When cesium fluoroborate(010) [Pnma] (8.7-Å-thick slab) is calculated with vdW-DF3-opt1 (remark: doubtful: it includes the strain energy of another functional's geometry), the surface energy σ is 0.23 J m⁻².